Simulation summary

WNbS2Te2 (P3m1)
functional: DFT-PBE
remark: doubtful: it includes the strain energy of another functional's geometry
formation energy per atom: -0.53 eV/atom